First-principles data

Calculations on tetragonal As$_4$CdSi$_2$Zn (I-4) (-1% isotropic strain within the (100) plane) with hybrid DFT (HSE06) yield a computed min. direct gap of 1.709 eV, an E$_{strain}$ of 1.643 meV atom⁻¹ and an average in-plane normal stress (+ tensile, − compressive) of -1.166 GPa.

With DD-r2SCANH, we obtain for orthorhombic B$_2$NP (Pmc2$_1$) a computed min. direct gap of 1.885 eV.

With HISS, we obtain for Mo2SSe2Te (Pm) (-1% biaxial strain in the (001) plane) a computed min. direct gap of 1.812 eV.

With HISS, we obtain for monoclinic HfS$_2$Se$_2$Te$_2$Zr$_2$ (Cm) (+2.4% isotropic strain within the (001) plane) (remark: doubtful) a computed min. direct gap of 0.422 eV.

Calculations on orthorhombic Ba$_2$SiO$_4$ (barium orthosilicate) (Fddd) with PBE0+SOC yield a computed min. direct gap of 6.500 eV.

With hybrid DFT (HSE06), we obtain for monoclinic CaNb$_2$O$_6$ (calcium metaniobate) (C2/m) a computed min. direct gap of 5.276 eV.

With hybrid DFT (HSE06), we obtain for rhombohedral ordered In$_{0.5}$Al$_{0.5}$N (R-3m) (+1.6% isotropic strain within the (11-20) plane) a computed min. direct gap of 3.212 eV. Experimentally, In0.5Al0.5N (alloy, wurtzite, P63mc) has an optical gap of 2.56 eV (film, sputtered on sapphire, degenerate n-type 10^20-10^21 cm-3, Burstein-Moss shifted).

Calculations on trigonal ordered ZnS$_{0.5}$Te$_{0.5}$ (P3m1) with GLLB-SC yield a computed min. direct gap of 0.820 eV.